[r²SCAN] BaBiAsO6 (P312), on the lattice of SrBiAsO6 (remark: without LO-TO splitting): top optical phonon = 703 cm-1
[LDA] GaHBr (#71) (remark: doubtful: it includes the strain energy of another functional's geometry): energy of formation = -0.42 eV/atom
[HSE06] NaMgAs (P-6m2): density = 2.622 g/cm³, mean distance to the nearest neighbour = 2.833 Å, lattice constant a = 4.383 Å, lattice constant c = 4.653 Å, mean distance from the Mg site to its 3 nearest neighbours = 2.530 Å
[vdW-DF-cx] calcium gold fluoride (CaAuF5) (#2), -0.5% equibiaxial strain in (001): theoretical smallest direct gap = 2.521 eV
[r²SCAN] magnesium sulphate (#82), uniaxially strained by +1% along [001]: theoretical smallest direct gap = 6.395 eV
[PET-OMAD-S (machine-learned potential)] AuCuInGaTe4 (#82): elastic constant C44 = 24.45 GPa, Poisson's ratio (Hill average) = 0.342, longitudinal speed of sound in a polycrystal = 3.337 km/s, transverse speed of sound in a polycrystal = 1.637 km/s, elastic Debye temperature = 176.7 K
[LDA] lead aluminum tantalum oxide (Pb2AlTaO6) (#225), under biaxial strain of -3% in the (001) plane, other dimensions fixed: energy relative to the unstrained cell = 34.79 meV/atom, mean in-plane stress, positive in tension = -17.02 GPa
[r²SCAN] CaIn4Sb2 (R-3m): volume = 28.0 Å³/atom